First-principles data

| Crystal | Symmetry | Method | Result |
|---|---|---|---|
| Pt2NiSn | I4/mmm, no. 139 | DFT (r2SCAN) | average partial charge on platinum by Bader partitioning -0.65 e; average partial charge on nickel by Bader partitioning 0.22 e; average partial charge on tin by Bader partitioning 1.08 e |
| Ca3MgIn2 | Cmmm, no. 65 | DFT (r2SCAN) | average partial charge on calcium by Bader partitioning 1.28 e; average partial charge on magnesium by Bader partitioning -0.48 e; average partial charge on indium by Bader partitioning -1.68 e |
| BiMgSc2O6 | R3, no. 146 | DFT (r2SCAN) | average partial charge on bismuth by Bader partitioning 2.12 e; average partial charge on magnesium by Bader partitioning 1.76 e; average partial charge on scandium by Bader partitioning 2.10 e; average partial charge on oxygen by Bader partitioning -1.35 e |
| Hf2GeN | P63/mmc, no. 194 | DFT (r2SCAN) | average partial charge on hafnium by Bader partitioning 1.62 e; average partial charge on germanium by Bader partitioning -1.24 e; average partial charge on nitrogen by Bader partitioning -2.00 e |
| Na2VAs2 | Ibam, no. 72 | DFT (r2SCAN) | average partial charge on sodium by Bader partitioning 0.84 e; average partial charge on vanadium by Bader partitioning 1.09 e; average partial charge on arsenic by Bader partitioning -1.38 e |
| PdAg6Au12 | R-3, no. 148 | DFT (r2SCAN) | average partial charge on palladium by Bader partitioning -0.06 e; average partial charge on silver by Bader partitioning 0.20 e; average partial charge on gold by Bader partitioning -0.10 e |
| C6H14S2Te | P-1, no. 2 | r2SCAN+rVV10 | average partial charge on carbon by Bader partitioning -0.03 e; average partial charge on hydrogen by Bader partitioning 0.02 e; average partial charge on tellurium by Bader partitioning 0.59 e; average partial charge on sulfur by Bader partitioning -0.37 e |
| Hf3TaRh2 | P4/mmm, no. 123 | DFT (r2SCAN) | average partial charge on hafnium by Bader partitioning 1.31 e; average partial charge on tantalum by Bader partitioning -0.74 e; average partial charge on rhodium by Bader partitioning -1.59 e |